First-principles data

C6H6N2O2 (P21/c) was studied in r2SCAN+rVV10, where its H–N nearest-neighbor distance equals 1.02 Å, its C–H nearest-neighbor distance equals 1.08 Å, its C–O nearest-neighbor distance equals 1.25 Å and its C–N nearest-neighbor distance equals 1.32 Å.

C16H10S2 (P-1) was studied in r2SCAN+rVV10, where its K/G equals 2.55, its longitudinal elastic wave velocity (v_l) equals 3.41 km s⁻¹, its transverse sound velocity equals 1.73 km s⁻¹, its mean acoustic wave velocity equals 1.94 km s⁻¹, its Θ_D equals 259 K and its κ_min equals 0.77 W m⁻¹ K⁻¹.

Within r2SCAN, Sc3Ag2Zn9 (Immm) is found to have a ρ × λ (worst axis) of 22.3 ×10⁻¹⁶ Ω m².

MnRhO4 (I41md) was studied in HSE06, where its theoretical direct gap E_g^dir equals 0.91 eV.

Ta4MoRh (P4/mmm) was studied in r2SCAN, where its reflectance at 450 nm equals 54 %, its reflectance at 550 nm equals 60 %, its reflectance at 633 nm equals 64 % and its reflectance at 650 nm equals 64 %.

Within HSE06, Ba3CaRh2O9 (P-3m1) is found to have a theoretical direct gap E_g^dir of 0.62 eV.

WNiP (P-62m) was studied in r2SCAN, where its unscreened Drude ħω_p equals 2.86 eV, its solar energy absorption of an opaque layer equals 47 %, its daylight transmission at 10 nm thickness equals 26 % and its mean imaginary dielectric constant ε₂ due to interband transitions at wavelengths of 800 to 2500 nm equals 37.

Sr2PtP2 (C2/m) was studied in r2SCAN (remark: metallic, and in good metals electrons carry most of the heat), where its K/G equals 1.74, its longitudinal elastic wave velocity (v_l) equals 4.48 km s⁻¹, its transverse sound velocity equals 2.56 km s⁻¹, its mean acoustic wave velocity equals 2.84 km s⁻¹, its Θ_D equals 294 K and its κ_min equals 0.65 W m⁻¹ K⁻¹.

BaSc2Pt2 (I4/mmm) was studied in r2SCAN, where its color coordinate L* equals 74, its CIELAB a* equals 7, its CIELAB b* equals 12 and its CIELAB chroma C* equals 14.

Li8N2Po (I41md) was studied in r2SCAN shifted to the HSE06 gap, where its energy at which direct absorption first reaches 1 per micrometre equals 2.79 eV, its theoretical absorption onset energy minus bandgap equals 0.04 eV, its energy at which direct absorption first reaches 10 per micrometre equals 3.47 eV, its direct absorption coefficient at 589 nm equals 0.00 per μm and its theoretical maximum power conversion efficiency of a 0.5 μm thick solar cell from direct absorption equals 7.0 %.

Within r2SCAN+rVV10, C4H6N4O4 (P-1) is found to have a valence-band separation E_v1 − E_v2 of 0.01 eV.

Mg2RhIn (P63/mmc) was studied in r2SCAN, where its principal EFG component V_zz at the Mg site equals -0.73 ×10²¹ V/m², its asymmetry parameter η of the Mg EFG tensor equals 0.00, its magnitude of C_Q(Mg) equals 3.52 MHz, its maximum magnesium nuclear quadrupole resonance (NQR) frequency equals 1.06 MHz, its principal EFG component V_zz at the Rh site equals 2.47 ×10²¹ V/m² and its asymmetry parameter η of the Rh EFG tensor equals 0.00.

Within r2SCAN, CaMnSe2 (R-3m) is found to have a hole effective mass m_h* in the (001) plane of 0.76 m_e and a m*_h,∥c of 1.4 m_e.

Within r2SCAN, CaYPS (R3m) is found to have an electron effective mass m_n* (density of states) of 0.91 m_e, a N_c at room temperature of 2.2e+19 cm⁻³, a spacing of the two lowest CBs of 3.02 eV, a valence-band hole effective mass of 0.62 m_e, a m*_DOS,h of 0.97 m_e and an effective density of states at the valence band edge at room temperature of 2.4e+19 cm⁻³.

SrSiF (R-3m) was studied in r2SCAN shifted to the HSE06 gap, where its theoretical absorption onset energy minus bandgap equals 0.92 eV, its energy at which direct absorption first reaches 10 per micrometre equals 2.02 eV, its direct absorption coefficient at 589 nm equals 11 per μm and its theoretical maximum power conversion efficiency of a 0.5 μm thick solar cell from direct absorption equals 10.1 %.

Ca3IrO6 (P21/c) was studied in r2SCAN, where its electron effective mass in a direction tilted 15 degrees from the perpendicular to the ab plane equals 0.87 m_e, its m_e*[010] equals 1.5 m_e and its electron effective mass in a direction tilted 15 degrees from the a axis equals 1.8 m_e.